DFT results

1. Ba16CuZn3Ga4N16 (Imm2, No. 44): optB86b-vdW ΔH_f -0.61 eV atom⁻¹
2. platinum tin oxide Pt3SnO8 (R-3m, No. 166), temperature: 300: Boltzmann equation in PET-MAD, on a structure that the potential relaxed and DFT didn't κ_C/(κ_P + κ_C) at 300 K (phonon BTE, ML potential) 0.72 %, relative contribution of four-phonon processes to the scattering of heat-carrying modes at 300 K, from the Boltzmann transport equation with a machine-learned potential 3.0 %, phonon mean free path at which the normalized cumulative κ_L reaches 0.5 (BTE with an MLFF, T = 300 K) 187.9 nm, κ_lat (a axis, 300 K, MLIP-BTE) 49.09 W m⁻¹ K⁻¹, lattice thermal conductivity along the b axis at 300 K from the Boltzmann transport equation with a machine-learning potential 49.09 W m⁻¹ K⁻¹, lattice thermal conductivity κ_L in the c direction at 300 K from the phonon BTE with a machine learning interatomic potential 43.07 W m⁻¹ K⁻¹
3. PbPo (Fm-3m), (100) surface: r2SCAN+rVV10 surface energy σ 0.33 J m⁻²
4. lanthanum bismuth aluminum oxide LaBiAl2O6 (R3, No. 146): r2SCANh volume per atom 10.9 Å³/atom